Calculated properties

| formula | method | remark | thermochemical threshold energy at 0 K [eV] |
|---|---|---|---|
| dissociative electron capture by InF$_2$(OH) in the gas phase giving InF$_2$ + OH⁻ | CCSD(T)//ωB97X-D3(BJ) | not checked against measurements | 1.72 |
| the gas-phase dissociative electron attachment e⁻ + SiH3(SiMe3) → SiH3 + SiMe3⁻ | r2SCAN-D4//ωB97X-D3(BJ) | not checked against measurements | 2.42 |